(201)-oriented RbTiF4 surface (P4/nmm)
functional: r2SCAN
E_surf: 0.42 J m-2

CaMo4Au2 (Cmmm)
functional: r2SCAN
formation energy per atom: -0.26 eV/atom

Cd2CoO4 (Fddd)
functional: HSE06
average volume per atom: 13.4 Å³/atom

(001)-oriented YSiO2N surface (Pnma)
functional: r2SCAN
E_surf: 1.27 J m-2